DFT results

rev-vdW-DF2//r²SCAN+rVV10 predicts that tetrakis(dimethylamido)hafnium adsorbed on a full inhibitor layer of CF3COOH (bound by CF3COOH → C2OF3* + O* + ½ H2; 3.4 per nm²) on W(110) (clean surface) (lateral cell area: 1.48 nm²) (remark: not checked against measurements; the adsorbed precursor is ionized, so this holds only at about one per cell) has a non-dissociative adsorption energy (negative if bound) of -1.10 eV.
optB88-vdW//r²SCAN+rVV10 predicts that tetrakis(dimethylamido)hafnium adsorbed on a full inhibitor layer of acetic acid (bound by AcOH + OH* → C2H3O2* + H2O; 3.4 per nm²), less one molecule per cell, on amorphous SiO$_{2}$ surface bearing 4.1 OH groups per nm² (lateral cell area: 1.45 nm²) (remark: not checked against measurements; one patch of a glass that a learned potential made; the slab has a lower form) has a non-dissociative adsorption energy (negative if bound) of -1.18 eV.
rev-vdW-DF2//r²SCAN+rVV10 predicts that tetrakis(dimethylamido)hafnium adsorbed on a full inhibitor layer of iodoethane (bound by EtI → C2H4* + I* + ½ H2; 2.5 per nm²), less one molecule per cell, on Ru(0001) (clean surface) (lateral cell area: 1.57 nm²) (remark: not checked against measurements; the inhibitors move aside, over an unknown barrier) has a non-dissociative adsorption energy (negative if bound) of -0.69 eV.
r²SCAN+rVV10 gives bis(cyclopentadienyl)dimethylhafnium adsorbed on a full inhibitor layer of acetic acid (bound by AcOH + NH2* → C2H3O2* + NH3; 4.3 per nm²), less one molecule per cell, on a-Si$_{3}$N$_{4}$ with 4.3 NH$_{2}$/nm² and 4.3 NH/nm² (lateral cell area: 1.16 nm²) (remark: not checked against measurements; one patch of a glass that a learned potential made; the slab has a lower form) a non-dissociative adsorption energy (negative if bound) of -0.94 eV.